Calculations on a substitutional Tc atom in elemental silicon (net spin 1 μB at charge 0 and 0 μB at charge -1) with DD-r2SCAN yield an offset ΔQ of the potential energy curve minima for charge states 0 and -1 of 0.63 amu^½ Å and a largest atom displacement on changing charge state, 0/-1 of 0.04 Å.
Calculations on the complex formed by Zn at the Ga position and Al at the Ga position in gallium mononitride (net spin 1 μB at charge 0 and 0 μB at charge -1) with HISS yield an offset ΔQ of the potential energy curve minima for charge states 0 and -1 of 2.62 amu^½ Å and a largest atom displacement on changing charge state, 0/-1 of 0.26 Å.
Calculations on interstitial W in α-Al2O3 [R-3c] (net spin 1 μB at charge +1 and 0 μB at charge 0) with DFT-HSE06 yield an offset ΔQ of the potential energy curve minima for charge states +1 and 0 of 1.00 amu^½ Å and a largest atom displacement on changing charge state, +1/0 of 0.07 Å.
With HISS, we obtain for N in an interstitial position in ordered Hf$_{0.5}$Zr$_{0.5}$O$_{2}$ [No. 7] (net spin 0 μB at charge +5 and 1 μB at charge +4, in a metastable form at charge +4) (remark: one charge is never the lowest (negative U); an unsure charge correction; a lower structure may be missing) an offset ΔQ of the potential energy curve minima for charge states +5 and +4 of 6.09 amu^½ Å and a largest atom displacement on changing charge state, +5/+4 of 0.73 Å.
Calculations on the complex formed by Sn at the Hf position and C at the O position in monoclinic hafnium(IV) oxide (on the O site with 3 Hf neighbours at a mean 2.08 Å, net spin 2 μB at charge 0 and 1 μB at charge -1, in a metastable form at charge -1) with DFT-r2SCAN (remark: one charge is never the lowest (negative U); the spin is unsure) yield an offset ΔQ of the potential energy curve minima for charge states 0 and -1 of 2.47 amu^½ Å and a largest atom displacement on changing charge state, 0/-1 of 0.14 Å.
Calculations on As at the O position in baddeleyite (zirconium(IV) oxide) (on the O site with 4 Zr neighbours at a mean 2.21 Å, net spin 0 μB at charge +3 and 1 μB at charge +2, in a metastable form at charge +2) with DFT-r2SCAN (remark: it has rearranged away from the named sites; one charge is never the lowest (negative U)) yield an offset ΔQ of the potential energy curve minima for charge states +3 and +2 of 1.69 amu^½ Å and a largest atom displacement on changing charge state, +3/+2 of 0.13 Å.
Calculations on the complex formed by the As vacancy and Se at the As position in gallium monoarsenide (net spin 1 μB at charge -1 and 0 μB at charge -2, in a metastable form at charge -1) with DD-r2SCAN (remark: one charge is never the lowest (negative U); the same atoms are lower as another defect; it has rearranged away from the named sites) yield an offset ΔQ of the potential energy curve minima for charge states -1 and -2 of 1.85 amu^½ Å and a largest atom displacement on changing charge state, -1/-2 of 0.10 Å.
With DFT-r2SCAN, we obtain for Zn at the Y position in cubic yttrium sesquioxide (on the Y site with 6 O neighbours at a mean 2.28 Å, net spin 1 μB at charge -2 and 0 μB at charge -3) (remark: it has rearranged away from the named sites; one charge is never the lowest (negative U)) an offset ΔQ of the potential energy curve minima for charge states -2 and -3 of 3.55 amu^½ Å and a largest atom displacement on changing charge state, -2/-3 of 0.54 Å.
With DFT-HSE06, we obtain for the complex formed by the Zn vacancy and N at the O position in zinc monoxide (net spin 0 μB at charge +3 and 1 μB at charge +2, in a metastable form at charge +2) (remark: it has rearranged away from the named sites; the same atoms are lower as another defect; one charge is never the lowest (negative U)) an offset ΔQ of the potential energy curve minima for charge states +3 and +2 of 3.95 amu^½ Å and a largest atom displacement on changing charge state, +3/+2 of 0.26 Å.
Calculations on P on C's site next to a vacancy of C in 4H-SiC [P63mc] (on the quasi-cubic site of C and the quasi-cubic site of C, net spin 0 μB at charge +3 and 1 μB at charge +2) with HISS (remark: the pair isn't bound at some charges) yield an offset ΔQ of the potential energy curve minima for charge states +3 and +2 of 1.75 amu^½ Å and a largest atom displacement on changing charge state, +3/+2 of 0.22 Å.
Calculations on O on the N site in disilicon dinitride oxide [No. 36] (net spin 0 μB at charge -1 and 1 μB at charge -2, in a metastable form at charge -1) with DD-r2SCAN (remark: one charge is never the lowest (negative U)) yield an offset ΔQ of the potential energy curve minima for charge states -1 and -2 of 4.83 amu^½ Å and a largest atom displacement on changing charge state, -1/-2 of 0.47 Å.
Calculations on an O vacancy near the interface of amorphous La2O3 on amorphous SiO2 (0.3 Å into the amorphous SiO2 from interface 1, at a site bonded to 2 La + 1 Si) with DFT-HSE06 (remark: one site in one model; a metastable level; not converged with the cell's size; this method missed its lab check; includes rebonding) yield a total mass-weighted displacement, +2/+1 of 21.6 amu^½ Å.